DFT results

NaMgPSO₃·9H₂O (P2₁); r2SCAN+rVV10 shifted to the HSE06 gap; direct absorption onset at α = 1 μm⁻¹ 5.89 eV; theoretical E_onset − E_g 0.22 eV; direct absorption onset at α = 10 μm⁻¹ 7.20 eV; α at 589 nm (direct transitions only) 0.00 per μm; theoretical maximum power conversion efficiency of a 0.5 μm thick solar cell from direct absorption 0.0 %
Al₂LiPN₄ (I4̄2m); r2SCAN shifted to the HSE06 gap; direct absorption onset at α = 1 μm⁻¹ 5.72 eV; theoretical E_onset − E_g 1.34 eV; direct absorption onset at α = 10 μm⁻¹ 6.11 eV; α at 589 nm (direct transitions only) 0.00 per μm; theoretical maximum power conversion efficiency of a 0.5 μm thick solar cell from direct absorption 0.0 %
K₂Rb₃CsI₆ (C2/m); r2SCAN shifted to the HSE06 gap+SOC; direct absorption onset at α = 1 μm⁻¹ 4.70 eV; theoretical E_onset − E_g 0.08 eV; direct absorption onset at α = 10 μm⁻¹ 5.52 eV; α at 589 nm (direct transitions only) 0.00 per μm; theoretical maximum power conversion efficiency of a 0.5 μm thick solar cell from direct absorption 0.0 %
NpScO₄ (Cmmm); r2SCAN shifted to the HSE06 gap; direct absorption onset at α = 1 μm⁻¹ 3.27 eV; theoretical E_onset − E_g 0.08 eV; direct absorption onset at α = 10 μm⁻¹ 3.32 eV; α at 589 nm (direct transitions only) 0.00 per μm; theoretical maximum power conversion efficiency of a 0.5 μm thick solar cell from direct absorption 2.4 %
InZnAgF₆ (P3̄1c); r2SCAN shifted to the HSE06 gap; direct absorption onset at α = 1 μm⁻¹ 4.17 eV; theoretical E_onset − E_g 0.60 eV; direct absorption onset at α = 10 μm⁻¹ 7.09 eV; α at 589 nm (direct transitions only) 0.00 per μm; theoretical maximum power conversion efficiency of a 0.5 μm thick solar cell from direct absorption 0.1 %
Sr₆N₃ClF₂ (P3̄m1); r2SCAN shifted to the HSE06 gap; direct absorption onset at α = 1 μm⁻¹ 2.80 eV; theoretical E_onset − E_g 0.15 eV; direct absorption onset at α = 10 μm⁻¹ 3.21 eV; α at 589 nm (direct transitions only) 0.00 per μm; theoretical maximum power conversion efficiency of a 0.5 μm thick solar cell from direct absorption 6.7 %
LiYb4AuO8 (Cmmm); r2SCAN shifted to the HSE06 gap; direct absorption onset at α = 1 μm⁻¹ 3.88 eV; theoretical E_onset − E_g 0.04 eV; direct absorption onset at α = 10 μm⁻¹ 3.96 eV; α at 589 nm (direct transitions only) 0.00 per μm; theoretical maximum power conversion efficiency of a 0.5 μm thick solar cell from direct absorption 0.1 %
MnCd₂CeO₆ (P2₁/c); r2SCAN+U shifted to the HSE06 gap; direct absorption onset at α = 1 μm⁻¹ 3.55 eV; theoretical E_onset − E_g 0.22 eV; direct absorption onset at α = 10 μm⁻¹ 3.79 eV; α at 589 nm (direct transitions only) 0.00 per μm; theoretical maximum power conversion efficiency of a 0.5 μm thick solar cell from direct absorption 1.2 %
C10H16N2O7 (P1); r2SCAN+rVV10 shifted to the HSE06 gap; direct absorption onset at α = 1 μm⁻¹ 4.14 eV; theoretical E_onset − E_g 0.00 eV; direct absorption onset at α = 10 μm⁻¹ 4.52 eV; α at 589 nm (direct transitions only) 0.00 per μm; theoretical maximum power conversion efficiency of a 0.5 μm thick solar cell from direct absorption 0.0 %
PaMnBr₆ (R3̄); r2SCAN+U+rVV10 shifted to the HSE06 gap; direct absorption onset at α = 1 μm⁻¹ 4.60 eV; theoretical E_onset − E_g 1.44 eV; direct absorption onset at α = 10 μm⁻¹ 5.13 eV; α at 589 nm (direct transitions only) 0.00 per μm; theoretical maximum power conversion efficiency of a 0.5 μm thick solar cell from direct absorption 0.4 %
HfNi₂GeO₆ (R3); r2SCAN+U shifted to the HSE06 gap; direct absorption onset at α = 1 μm⁻¹ 5.13 eV; theoretical E_onset − E_g 0.07 eV; direct absorption onset at α = 10 μm⁻¹ 5.32 eV; α at 589 nm (direct transitions only) 0.00 per μm; theoretical maximum power conversion efficiency of a 0.5 μm thick solar cell from direct absorption 0.0 %
BeCaF₄ (I4₁/amd); r2SCAN shifted to the HSE06 gap; direct absorption onset at α = 1 μm⁻¹ 10.65 eV; theoretical E_onset − E_g 0.29 eV; direct absorption onset at α = 10 μm⁻¹ 11.17 eV; α at 589 nm (direct transitions only) 0.00 per μm; theoretical maximum power conversion efficiency of a 0.5 μm thick solar cell from direct absorption 0.0 %